First-principles data

Task: estimate the r2SCAN ΔSCF on r2SCAN+rVV10 geometries result for an O atom (in C4H10O3P; bonded to H and P) of reacted BuPO3H2 (split into C4H10O3P (on Si) and H (on O)) on dried a-SiO2 slab with a free OH coverage of 1.4 nm⁻² and strained Si exposed at the surface (areal coverage of 0.69 per square nanometer) (remark: its lab check passed, but had no case like this; one small patch, and a learned potential made the glass; the surface is metastable, as it has a lower form; other products may be lower).
Answer: binding energy E_b of the oxygen 1s level with respect to the vacuum level of the surface without adsorbates (calibrated to one measured line) 539.81 eV, O 1s BE shift from the substrate signal 1.65 eV, initial-state contribution to the O 1s core-level shift relative to the substrate peak 1.02 eV and relaxation contribution to the O 1s chemical shift with respect to the substrate peak 0.63 eV

Q: What does r2SCAN ΔSCF on r2SCAN+rVV10 geometries give for a surface O atom (bonded to 2 Hf, and to Al of the adsorbate; 0.1 Å above the adsorbate-free surface's top heavy atom; O-Hf 2.02 to 2.22 Å, O-adsorbate Al 1.81 Å) beside reacted AlMe3 (split into C2H6Al (on Hf and O) and CH3 (on Hf)) on bare monoclinic HfO2(001) (coverage 0.95 per nm²) (remark: its lab check passed, but had no case like this; the surface is metastable, as it has a lower form; other products may be lower)?
A: The binding energy E_b of the oxygen 1s level with respect to the vacuum level of the surface without adsorbates (calibrated to one measured line) is 536.03 eV, the O 1s BE shift from the substrate signal is -0.02 eV, the initial-state contribution to the O 1s core-level shift relative to the substrate peak is -0.33 eV and the relaxation contribution to the O 1s chemical shift with respect to the substrate peak is 0.31 eV.

Task: estimate the HSE06 ΔSCF on r2SCAN+rVV10 geometries result for an O atom (in C2H5O3Zn; bonded to 2 O) of the adsorbed product of the step O-ZnEt* + O3 → O-Zn(OOOEt)* (earlier: ZnEt2 binds at O-H and loses Et as C2H6) on ZnO(0001) (wurtzite, hydroxylated, 5.6 bridging OH/nm²) (areal coverage of 0.92 per square nanometer) (remark: its lab check passed, but had no case like this; the slab has an unscreened polarization field; the slab's own field lowers the top's lines by roughly 0.2 eV against the substrate's; the product may have lower forms; less sure, as electrons probably drifted into a level that the hole pulls down).
Answer: binding energy E_b of the oxygen 1s level with respect to the vacuum level of the surface without adsorbates (calibrated to one measured line) 537.42 eV and O 1s BE shift from the substrate signal 4.31 eV

Q: What does PBEsol ΔSCF on r2SCAN+rVV10 geometries give for an O atom (in C5H8InO3; bonded to H and In; accepting an H bond from O) of the adsorbed product of the step O-In(acac)2* + H2O → O-In(OH)(acac)* + Hacac (earlier: In(acac)3 binds at O-H and loses acac as Hacac) on a-InGaZnO4 (6.9 OH/nm²) (areal coverage of 0.86 per square nanometer) (remark: its lab check passed, but had no case like this; one small patch, and a learned potential made the glass; the surface is metastable, as it has a lower form; the product may have lower forms)?
A: The binding energy E_b of the oxygen 1s level with respect to the vacuum level of the surface without adsorbates (calibrated to one measured line) is 535.94 eV and the O 1s BE shift from the substrate signal is 1.29 eV.

Q: What does PBEsol ΔSCF on r2SCAN+rVV10 geometries give for an O atom (bonded to C, and to Al of the surface) of intact adsorbed benzaldehyde on a-Al2O3 (7.2 OH/nm²) (areal coverage of 0.90 per square nanometer) (remark: its lab check passed, but had no case like this; one small patch, and a learned potential made the glass; the surface is metastable, as it has a lower form; less sure, as electrons probably drifted into a level that the hole pulls down)?
A: The binding energy E_b of the oxygen 1s level with respect to the vacuum level of the surface without adsorbates (calibrated to one measured line) is 537.92 eV and the O 1s BE shift from the substrate signal is 1.88 eV.

Task: estimate the r2SCAN ΔSCF on r2SCAN+rVV10 geometries result for a surface O atom (bonded to H and Si, and to Al of the adsorbate; donating an H bond to O; 0.1 Å below the adsorbate-free surface's top heavy atom) beside intact adsorbed AlCl3 on Si(100)-(2×1) with every dimer capped by one OH and one H, the OH groups aligned on one side of the row (areal coverage of 0.85 per square nanometer) (remark: its lab check passed, but had no case like this).
Answer: binding energy E_b of the oxygen 1s level with respect to the vacuum level of the surface without adsorbates (calibrated to one measured line) 537.81 eV

Task: estimate the r2SCAN ΔSCF on r2SCAN+rVV10 geometries result for an O atom (in C2F3O2; bonded to C, and to Zr of the surface; one of 2 alike) of the adsorbed product of the step OH* + CF3COOH → O2CCF3* + H2O on hydroxylated monoclinic ZrO2(-111), with 4.5 bridging OH per nm² (coverage 0.75 per nm²) (remark: its lab check passed, but had no case like this; the product may have lower forms).
Answer: binding energy E_b of the oxygen 1s level with respect to the vacuum level of the surface without adsorbates (calibrated to one measured line) 537.13 eV, O 1s BE shift from the substrate signal 2.47 eV, initial-state contribution to the O 1s core-level shift relative to the substrate peak 1.29 eV and relaxation contribution to the O 1s chemical shift with respect to the substrate peak 1.18 eV

Q: What does RPBE ΔSCF on r2SCAN+rVV10 geometries give for an O atom (bonded to C, and to Ru of the surface; accepting an H bond from O) of intact adsorbed acetylacetone (enol) on Ru(0001), with a quarter layer of O in hcp hollows (2×2) (coverage 0.99 per nm²) (remark: its lab check passed, but had no case like this)?
A: The O 1s binding energy (referenced to the Fermi level, calibrated to one measured line) is 531.42 eV.

Task: estimate the LAK ΔSCF on r2SCAN geometries result for an O atom (bonded to 1 Ti at 1.95 Å and 2 Hf at 2.13 to 2.17 Å; 1.6 Å from the defect's centre; 1.9 Å into the monoclinic HfO2(010) from the electrode's outer plane) at an O vacancy (2.1 Å into the monoclinic HfO2(010) from the electrode's outer plane) in a stack of monoclinic HfO2(010) between TiN(001) electrodes with 7.5 more O per nm² (remark: atoms' shifts narrowly missed their lab check; one small model of the interface; includes a wider rearrangement of the stack; the oxide's binding energies are probably too high).
Answer: O 1s binding energy relative to the Fermi level, calibrated to one measured line 530.58 eV

Q: What does PBEsol ΔSCF on r2SCAN+rVV10 geometries give for a surface O atom (bonded to 3 Mo, and to Si of the adsorbate; 0.3 Å above the adsorbate-free surface's top heavy atom) beside reacted SiMe3Cl (split into C3H9Si (on O) and Cl (on Mo)) on p(2×1)-O/Mo(110) (0.5 ML, threefold hollow) (areal coverage of 0.89 per square nanometer) (remark: its lab check passed, but had no case like this; other products may be lower)?
A: The O 1s binding energy (referenced to the Fermi level, calibrated to one measured line) is 531.49 eV.